Computed values

crystal	space group	case	method	remark	result
AlCu$_2$GaO$_4$	P-3m1	biaxially strained by +1.6% in the (0001) plane, cell otherwise fixed	revTPSS	doubtful	harmonic mean of the directional hole effective masses 4.200 m₀
Mn6Te5S	R32	-	MS1	not the ground state; doubtful: it relaxed to a cell whose proportions differ from the given one's by over 8%	volume per atom 24 Å³ per atom
Al$_4$As$_4$GaSb	Imm2	-	DFT-r2SCAN	-	volume per atom 24 Å³ per atom
Bi$_2$OS$_2$	P2$_1$/c	-	SevenNet-0 (machine-learned potential)	-	ΔE$_f$ -0.6 eV/atom
CHfN$_2$V$_3$	Imm2	using the HfNb$_3$CN$_2$ cell parameters	mBEEF	-	D(E) averaged from about 0.2 eV below to about 0.2 eV above E$_F$ 0.698 states/eV per atom
Mo$_4$Nb$_3$Ta	P4/mmm	-	DFT-PBEsol	-	D(E) averaged from about 0.2 eV below to about 0.2 eV above E$_F$ 0.632 states/eV per atom; G$_{Hill}$ 87.25 GPa; Hill Young's modulus E$_H$ 233.0 GPa; elastic stiffness constant C$_{11}$ 411.1 GPa; elastic stiffness constant C$_{12}$ 148.8 GPa; elastic stiffness constant C$_{13}$ 149.4 GPa
CdLu$_6$SiZn$_4$	Cmmm	-	DFT-HSE06	-	ΔE$_f$ -0.4 eV/atom
GeMn$_2$Pd$_4$Si	Amm2	magnetic ordering: ferromagnetic	DFT-PBEsol	-	a-axis length 7.179 Å; b lattice parameter 3.179 Å; unit cell dimension c 10.13 Å; density 9.135 g/cm³; average distance from each atom to its closest neighbor 2.498 Å